Crystal & Space group & Case & Method & Remark & Result \\
\hline
pristine (100) facet of TiN & - & one impact of a neutral 15 eV Ar atom, normal incidence (polar angle 0°), impact parameter 0.1 Å to the highest atom (N), 0.10 Å to top N and 0.10 Å to Ti 2.2 Å below the top, slab temperature 0 K, depths below the host's topmost atom, negative above & r2SCAN molecular dynamics & one trajectory, not a mean & gain in potential energy (at 67.3 fs) 8.76 eV; gain in potential energy (at 81.2 fs) 6.08 eV; gain in potential energy (at 93.8 fs) 4.11 eV; gain in potential energy (at 107.2 fs) 4.76 eV; gain in potential energy (at 120.3 fs) 4.83 eV; gain in potential energy (at 161.9 fs) 4.53 eV \\
CuAu-ordered AlAs$_2$Ga & - & vanadium-for-Al substitution, ordered phase of the alloy & DD-RSH-CAM & - & distance from the V atom to its nearest neighbour, As (charge 0) 2.48 Å; displacement of the V atom from the lattice site (charge 0) 0.02 Å; distance from the V atom to its nearest neighbour, As (charge -1) 2.53 Å; displacement of the V atom from the lattice site (charge -1) 0.15 Å \\
vacant O site in amorphous In–Al oxide (In:Al = 2:1) & - & site average & HSE06 & a learned potential made the glass; not checked against measurements & lowest single-hop barrier (charge +2, the vacancy moves) 0.59 eV \\
amorphous In-Ga-Zn oxide (In:Ga:Zn = 3:2:1) & - & O atom (neighbours Ga at 1.82 Å (which has 4 O), In at 2.15 Å (6 O), In at 2.36 Å (6 O)), defect-free, quenched sample 7, 1 eV broadening, energy scale calibrated to ZnO's measured peak & LAK with a full core hole on r2SCAN geometries & such values missed their lab check; a learned potential made the glass & onset of the O K-edge absorption (where the cross-section reaches 0.25 Mb) 531.46 eV; centroid of the O K-edge absorption (over 528 to 548 eV) 538.08 eV; peak energy of the O K-edge absorption (1st of 3 peaks) 532.7 eV; peak energy of the O K-edge absorption (2nd of 3 peaks) 536.9 eV; peak energy of the O K-edge absorption (3rd of 3 peaks) 539.8 eV \\
boron-doped amorphous silica (4 B per 15 Si, Si$_{30}$B$_8$O$_{72}$ supercell) & - & one HF molecule, at one cell's bottleneck, in a ring of 6 Si, 2 B and 8 O atoms, centred 2.03 Å from the nearest atom of the undisturbed glass, closest contact H to O 1.54 Å & r2SCAN on r2SCAN+rVV10 geometries & not checked against measurements; the glass is a bond-switching model & barrier to permeation (highest point of the easiest path through the glass, relative to the free gas) 0.25 eV; barrier to diffusion (highest point of the easiest path through the glass, relative to the lowest site) 0.67 eV \\
Co at the Ir/β-Si$_3$N$_4$ coincidence phase boundary, (111) plane of Ir against (0001) plane of β-Si$_3$N$_4$ & - & solute coverage 1 atom per 1.60 nm², 25:3 coincidence cell, 30° rotation, Si$_3$N$_4$ strained 3.2% and 3.2% & r²SCAN & not checked against measurements; an idealized interface, with no sites tried inside the Si3N4; the fracture surfaces are metastable & free-surface segregation energy from a substitutional site in bulk Ir (negative if bound) (solute on the Ir fracture surface) -0.33 eV \\
SiO$_2$ model cluster Si(OH)F$_2$-OSiH$_3$ at the second transition state of its silicon–oxygen bond scission by HF in aqueous medium & - & 1 further explicit water, etchant at 1 mol/L, associative path; at this point: H transfer & ωB97M-V/SMD//B3LYP-D4 & - & Si-O Wiberg bond order (bond to the leaving group) 0.69; intrinsic atomic orbital charge on the central Si 2.00 e; intrinsic atomic orbital charge on the leaving O -1.03 e \\
initially bare rutile SnO2(110), after adsorbing 4.7 HBr per nm² & - & 1.29 nm² cell & r2SCAN+rVV10 & sensitive to the slab's thickness & shift of the vacuum level from the unmodified surface (against the potential deep in the slab) -0.68 eV \\
bixbyite In2O3 & Ia-3 & Zn on In's site next to Zr on In's site, in its lowest form at each charge & HSE06 & the supercell may bias an open shell's anisotropy; its two charges lie on unlike sites or axes; not checked against measurements & transition level above the valence band top at a hydrostatic volume change of -1.5% (+1/0) 0.481 eV; transition level above the valence band top at a hydrostatic volume change of +1.5% (+1/0) 0.529 eV; transition level above the valence band top at -2% biaxial strain in the (001) plane in the most favourable orientation (+1/0) 0.511 eV; transition level above the valence band top at +2% biaxial strain in the (001) plane in the most favourable orientation (+1/0) 0.535 eV; transition level above the valence band top at -1% strain under uniaxial stress along [110] in the most favourable orientation (+1/0) 0.506 eV; transition level above the valence band top at +1% strain under uniaxial stress along [110] in the most favourable orientation (+1/0) 0.514 eV \\
zinc-blende boron nitride & - & B$_{N}$, charge +3, spin 1/2, about C1 symmetry, nucleus: B with 4 N at 1.54 to 1.55 Å, 3.53 Å from the atom with the most spin & HSE06 & this charge is never the stable one; in a test radical the isotropic part was over 25% off the all-electron value & principal ¹¹B hyperfine value (smallest in size) 12.7 MHz; principal ¹¹B hyperfine value (middle in size) 12.8 MHz; principal ¹¹B hyperfine value (largest in size) 25.0 MHz; core-polarization part of the isotropic ¹¹B hyperfine coupling -3.52 MHz \\
GaN(10$\bar{1}$0) with Ga–F and N–H capping, one per top atom, after 3.0 N per nm² have each given way to 3 F & - & 0.99 nm² supercell & r2SCAN+rVV10 & a rebuilt layer, which a real surface needn't reach & mean Bader charge before the modification (surface Ga bonded to 1 F of the added atoms) 1.73 e; mean Bader charge after the modification (surface Ga bonded to 1 F of the added atoms) 1.79 e; mean length of the intact back bonds to N before the modification (surface Ga bonded to 1 F of the added atoms) 1.941 Å; mean length of the intact back bonds to N after the modification (surface Ga bonded to 1 F of the added atoms) 1.939 Å \\
Al_Mo+V_S defect complex in free-standing 2H-MoS$_2$ single layer & - & - & r2SCAN+rVV10 + spin-orbit coupling & such values missed their lab check & transition level above valence band (+1/0) -0.01 eV; transition level below conduction band (+1/0) 1.74 eV; transition level relative to the vacuum level (+1/0) -6.14 eV; transition level above valence band (0/-1) 0.93 eV; transition level below conduction band (0/-1) 0.80 eV; transition level relative to the vacuum level (0/-1) -5.20 eV \\
(101) surface of α-cristobalite SiO$_2$ with a single-silanol density of 4.9 nm⁻² & - & C atom (in a molecule with no bond to the surface; bonded to N and 3 C) of intact adsorbed tBuNHNH2, coverage 0.61 × 10¹⁴ cm⁻² & r2SCAN ΔSCF on r2SCAN+rVV10 geometries & not checked against measurements & core-level C 1s binding-energy shift (relative to C bonded to N and 3 C in gaseous tBuNHNH2) 0.82 eV; initial-state part of the C 1s shift (relative to C bonded to N and 3 C in gaseous tBuNHNH2) 1.39 eV; final-state (screening) part of the C 1s shift (relative to C bonded to N and 3 C in gaseous tBuNHNH2) -0.57 eV \\
Sn interstitial in a-HfO$_2$ & - & q = 0, average of the lowest-energy sites of the cells & r²SCAN & not checked against measurements; a learned potential made the glass; the glass settled further in some cells & solution energy (against bulk Sn) 2.45 eV; solution energy (against a free Sn atom) -0.68 eV \\
zinc-blende GaAs & F-43m & interstitial C, in its lowest form at each charge & HSE06 & - & relaxation volume (charge +1, Fermi level at the valence band top) 14.9 Å³; relaxation volume (charge +1, Fermi level at the conduction band bottom) 33.7 Å³; slope of the formation energy with tensile biaxial strain in the (001) plane (charge +1, Fermi level at the valence band top, minimum over orientations) -156 meV/%; slope of the formation energy with tensile biaxial strain in the (001) plane (charge +1, Fermi level at the valence band top, maximum over orientations) 80 meV/%; slope of the formation energy with tensile strain under uniaxial stress along [110] (charge +1, Fermi level at the valence band top, minimum over orientations) -76 meV/%; slope of the formation energy with tensile strain under uniaxial stress along [110] (charge +1, Fermi level at the valence band top, maximum over orientations) 90 meV/% \\
pristine Co(0001) & - & C atom (in C2H6In; bonded to 3 H and In; one of 2 alike) of the adsorbed product of the step InMe3 → InMe2* + Me*, coverage 1.19 × 10¹⁴ cm⁻² & r2SCAN+rVV10 & the product may have lower forms & bond length C-H 1.09 Å; bond length C-In 2.18 Å; height above the adsorbate-free surface's top heavy atom 3.5 Å \\